Simulation summary

According to DFT-LDA, alpha-germanium(II) sulfide (under +1.2% of biaxial strain in the (100) plane) has a calculated widest gap in the density of states around EF of 1.231 eV and a calculated highest occupied to lowest unoccupied eigenvalue gap of 1.231 eV. In the lab, unstrained GeS (Pnma) shows a band gap of 1.6 eV.